Simulation summary

rearranged, fluorinated (1̄11) surface of monoclinic ZrO₂ with fluorine on it, after adsorbing 3.0 molecules of HF per square nanometer, 1.33 nm² cell by r2SCAN+rVV10 (remark: a rebuilt layer, which a real surface needn't reach; from a provisional projection) -> mean ICOHP of the intact F–Zr back bonds before modification, for surface F bonded to 1 H of the added atoms -2.84 eV, final-state average ICOHP of the unbroken back bonds to Zr of surface F atoms having 1 added H neighbours -3.37 eV